hydroxylated m-HfO₂(1̄11) slab with 2.3 singly coordinated and 2.3 bridge-bonded OH groups per nm² of surface, surface O atom (bonded to 3 Hf, and to Zr of the adsorbate; 1.5 Å below the adsorbate-free surface's top heavy atom) beside the adsorbed product of the step O-H* + O-Zr(C5H5)(NMe2)2* → (O)2Zr(C5H5)(NMe2)* + HNMe2 (earlier: ZrCp(NMe2)3 binds at O-H and loses NMe2 as HNMe2), coverage 0.76 per nm² | HSE06 ΔSCF on r2SCAN+rVV10 geometries (remark: its lab check passed, but had no case like this; the product may have lower forms) | core-level O 1s binding energy (from the vacuum level of the adsorbate-free surface, calibrated to one measured line) 535.22 eV | core-level O 1s binding-energy shift (relative to the substrate's own line) 0.02 eV
α-cristobalite SiO₂(101) surface with 4.9 single silanol groups per nm², O atom (in H3O2Si; bonded to O and Si) of the adsorbed product of the step O-SiH3* + H2O2 → O-SiH2(OOH)* + H2 (earlier: SiH3(NiPr2) binds at O-H and loses NiPr2 as HNiPr2), coverage 0.61 per nm² | PBEsol ΔSCF on r2SCAN+rVV10 geometries (remark: its lab check passed, but had no case like this; the product may have lower forms; less sure, as electrons probably drifted into a level that the hole pulls down) | core-level O 1s binding energy (from the vacuum level of the adsorbate-free surface, calibrated to one measured line) 539.21 eV | core-level O 1s binding-energy shift (relative to the substrate's own line) 1.27 eV